Calculated properties

the Na2CdTiO4(100) surface (I-4) (d_slab = 12.7 Å) was studied in N12-SX, where its calculated smallest valence-to-conduction band gap at the same k-point equals 3.979 eV. the MoCr2(10-10) surface (P63/mmc) (d_slab = 4.1 Å) was studied in HSE06 (remark: doubtful: it includes the strain energy of another functional's geometry), where its surface energy γ equals 3.3 J/m2. Within SOGGA, W2Pd3Pt3 (C222) is found to have a near-Fermi-level density of states (DOS, window half-width ≈ 0.4 eV) of 0.601 states/eV per atom and a ΔE_mix vs. I4/mmm WPd3 and I4/mmm WPt3 of -19.13 meV per atom. Sc4ZnSeS2 (P2/m) was studied in r2SCAN, where its cell parameter a equals 6.575 Å, its cell length b equals 3.685 Å, its c-axis length equals 6.623 Å, its crystal density equals 4.231 g/cm^3, its mean nearest-neighbour distance equals 2.639 Å and its mean Zn–neighbor distance (6 nearest neighbors) equals 2.688 Å. Within PET-OMAD-S (machine-learned potential), Au6Sn2BiSb3 (Amm2) is found to have a maximum zone-centre phonon frequency ω_max of the modelled cell of 142.6 cm^-1 and a ΔE_mix vs. I4/mmm Au3SnSb2 and I4/mmm Au3SnBi2 of 0.917 meV per atom. MgTl2SiSe4 (I-42m) was studied in HSE06, where its ΔHf equals -0.8 eV/atom. Ta2CrB6 (P6/mmm) was studied in HSE06, where its near-Fermi-level density of states (DOS, window half-width ≈ 0.4 eV) equals 0.182 states/eV per atom, its spin polarization near the Fermi level equals -0.72 % and its maximum local spin moment equals 2.616 Bohr magnetons. Within LDA, the (111) surface of Rb2ReBr6 (Fm-3m) (12.1 Å film) (remark: not the ground state) is found to have a VBM depth below vacuum of 5.4 eV. the Rb4Au2O(010) surface (C2/m) (d_slab = 10.8 Å) was studied in r²SCAN+D3(BJ), where its VBM depth below vacuum equals 2.7 eV. Within MS1, MnNi3Te3Se (R3m) is found to have a near-Fermi-level density of states (DOS, window half-width ≈ 0.4 eV) of 0.611 states/eV per atom. Pt4Bi3SbAs4 (R3) was studied in TPSS, where its near-Fermi-level density of states (DOS, window half-width ≈ 0.4 eV) equals 0.232 states/eV per atom. the Pt5Al(010) surface (Cmmm) (d_slab = 11.7 Å) was studied in HSE06, where its calculated band-gap energy equals 0.0 eV. Within r²SCAN+rVV10, the SnC(11-20) surface (R-3m) (d_slab = 3.5 Å) (remark: doubtful: it includes the strain energy of another functional's geometry) is found to have a surface energy γ of 0.8 J/m2. Within vdW-DF3-opt1, the LaY2Sc2(100) surface (P4/mbm) (d_slab = 9.1 Å) is found to have a work function of 3.3 eV. Within LDA, the (010) surface of TaW4Mo (P21/m) (8.9 Å film) is found to have a near-Fermi-level density of states (DOS, window half-width ≈ 0.2 eV) of 0.721 states/eV per atom. the ordered Cs0.2Rb0.8F(010) surface (C2/m) (d_slab = 6.0 Å) was studied in PBEsol, where its surface energy γ equals 0.4 J/m2. Sulfur-site antimony (SbS) (next to 2 Sn and 1 Zr) in ordered Zr0.5Ti0.5SnS4 (P2/m) (1-in-16 replacement) was studied in SOGGA11, where its near-Fermi-level density of states (DOS, window half-width ≈ 0.4 eV) equals 0.269 states/eV per atom. Within r²SCAN+D3(BJ), a nanosheet of GaCl (C2/m) (N = 3 layers) is found to have a VBM depth below vacuum of 4.8 eV. Within MACE-MPA-0 (machine-learned potential), Hf3TiBi4 (Pmmn) (remark: doubtful: it includes the strain energy of another functional's geometry) is found to have a ΔHf of -0.2 eV/atom. Within rVV10, neutral boron on the carbon site (BC) in α-UB2C (supercell of 32 atoms) (remark: doubtful) is found to have a total spin moment ms of the cell of 6.742 Bohr magnetons and a maximum local spin moment of 0.670 Bohr magnetons. the ordered ZnS0.25Se0.75(010) surface (Cm) (d_slab = 9.8 Å) was studied in r2SCAN, where its surface energy γ equals 0.4 J/m2. Ca2CuF8 (C2/m) was studied in r²SCAN+SOC, where its maximum local spin moment equals 0.583 Bohr magnetons and its largest orbital moment magnitude on any atom equals 0.047 Bohr magnetons. Within MS-PBEl, Rh5In6 (Immm) (remark: doubtful: it includes the strain energy of another functional's geometry) is found to have a ΔHf of -0.4 eV/atom. The (100) surface of MgLaCu2Al (I-4m2) (4.1 Å film) was studied in HSEsol (remark: doubtful: it includes the strain energy of another functional's geometry), where its surface energy γ equals 1.2 J/m2. SrAg2InGa (Imm2) was studied in r2SCAN, where its cell parameter a equals 4.500 Å, its cell length b equals 4.590 Å, its c-axis length equals 11.43 Å, its crystal density equals 6.864 g/cm^3, its mean nearest-neighbour distance equals 2.797 Å and its shortest interatomic distance equals 2.565 Å. A substitutional Re impurity at the Sn site in Cu3Au-type Ni<sub>3</sub>Sn (1 in 8) was studied in AM05 (remark: doubtful: it includes the strain energy of another functional's geometry), where its ΔE_sub equals 1.1 eV. Within HSE06, Ag substituting for Pt (site 1 of 3) in Ba2Pt4Ga3Sb (C222) (1 in 12) is found to have a ΔE_sub of 1.2 eV. A neutral terbium-site vacancy (VTb) in TbCuSi (P63/mmc) (supercell of 24 atoms) was studied in r2SCAN, where its near-Fermi-level density of states (DOS, window half-width ≈ 0.4 eV) equals 0.576 states/eV per atom, its spin polarization near the Fermi level equals -28.61 %, its total spin moment ms of the cell equals 43.1 Bohr magnetons and its maximum local spin moment equals 5.898 Bohr magnetons. Within rVV10, Ge substituting for C (site 3 of 3) in AgC4N3 (Ima2) (1 in 32) (remark: doubtful: the cell isn't fully relaxed) is found to have a calculated largest Eg near the Fermi energy of 1.772 eV and a calculated E_LUMO − E_HOMO of 0.792 eV. Within HSE06, LaTi2Ga4 (I4/mmm) is found to have a near-Fermi-level density of states (DOS, window half-width ≈ 0.2 eV) of 0.545 states/eV per atom. A neutral nitrogen-site vacancy (VN) (site 2 of 3) in Ti3Hf2C2N3 (Imm2) (supercell of 50 atoms) was studied in r2SCAN, where its near-Fermi-level density of states (DOS, window half-width ≈ 0.4 eV) equals 0.329 states/eV per atom. Within r2SCAN, the CrIrGa2(110) surface (Fm-3m) (d_slab = 10.7 Å) is found to have a work function of 4.8 eV.